Computed values

Calculations on Cs$_2$LiAlCl$_6$ [P$\bar{3}$m1] with r2SCAN+rVV10 yield a ΔE$_f$ of -2.20 eV/atom.

Calculations on LaAuAl$_4$Ge$_2$ [R$\bar{3}$m] with DFT (r2SCAN) yield a magnetic moment per atom of 0.00 μB/atom.

With DFT (r2SCAN), we obtain for the point defect H$_{i}$ in Sc$_3$PtGa$_3$Ge$_2$ [P$\bar{6}$2m] a single-atom hydrogen binding energy in the host of -0.61 eV, a ΔV on adding one H atom of 3.9 Å3 and a total magnetic moment of the cell with one extra H atom relative to the pristine cell of 0.00 Bohr magnetons.

Calculations on BaEuF$_4$ [R$\bar{3}$m] with DFT (r2SCAN) yield a density of 5.61 g cm⁻³, an E$_{compound}$ − E$_{competing}$ phases of 15 meV/atom and an E$_{coh}$ of 5.41 eV/atom.

Calculations on ThN$_2$H$_2$ [P2$_1$/m] with hybrid DFT (HSE06) yield a computed E$_g$ (direct) of 3.95 eV.

With band alignment in G0W0 (on r2SCAN's bands), we obtain for SrPbTeO$_6$(0001) [P312] an IP (G0W0) of 6.57 eV and an electron affinity χ of the lowest-energy surface from G_0W_0 of 2.59 eV.

Calculations on NaCuNi$_2$O$_6$ [C2/m] with a learned potential, on a structure that the potential relaxed and DFT didn't yield an equilibrium volume V$_0$ from ML force field relaxation only (no DFT relaxation) of 11.69 Å³/atom, a formation energy from a machine-learning potential on its own relaxed structure without DFT relaxation of -0.929 eV/atom and a ΔE$_{MLIP}$ vs. competing phases (MLIP-relaxed, not DFT-relaxed) of 82 meV/atom.

With r2SCAN+rVV10, we obtain for TlHfSe$_2$ [P3m1] a ΔE$_f$ of -1.12 eV/atom.

Calculations on Pt$_3$ThS$_4$(310) [Pm$\bar{3}$n] with r2SCAN+rVV10 yield a vacuum work function of 4.75 eV.

Calculations on SnS (dopant: K, doping density: 10^18.4/cm³, growth: 370 °C at anion share 1) with r2SCAN (remark: an upper limit) yield a log₁₀ of the concentration of compensating charges in cm⁻³ of 12.

Calculations on rhombohedral copper scandium oxide with DFT (r2SCAN) yield a density of 4.59 g cm⁻³, an E$_{compound}$ − E$_{competing}$ phases of 10 meV/atom and an E$_{coh}$ of 5.99 eV/atom.

Calculations on the point defect H$_{i}$ in Y$_2$PtGa [Amm2] with DFT (r2SCAN) yield a single-atom hydrogen binding energy in the host of 0.57 eV, a ΔV on adding one H atom of -0.2 Å3 and a total magnetic moment of the cell with one extra H atom relative to the pristine cell of 0.00 Bohr magnetons.

With DFT (r2SCAN), we obtain for B3 beryllium sulfide a density of 2.36 g cm⁻³ and an E$_{coh}$ of 4.60 eV/atom. Measurements on it find a density of 2.36 g/cm³ (ZnS type) and a cohesive energy of 824 kJ/mol (heats of formation).

With r2SCAN, we obtain for Ge in Si(001) at +2% strain under Br at Δμ = −0.31 eV a surface free energy γ$_s$ of 0.616 J/m2, a distance in chemical potential to a phase boundary of 0.77 eV and a ΔE$_{seg}$ of -0.0454 eV.

With r2SCAN+rVV10, we obtain for double perovskite Cs2NaScCl6 [Fm-3m] a density of 3.22 g cm⁻³, an E$_{compound}$ − E$_{competing}$ phases of -29 meV/atom and an E$_{coh}$ of 3.96 eV/atom.

Calculations on Bi$_3$ReO$_8$ [I2$_1$3] with DFT (r2SCAN) yield a density of 8.05 g cm⁻³, an E$_{compound}$ − E$_{competing}$ phases of -69 meV/atom and an E$_{coh}$ of 4.63 eV/atom.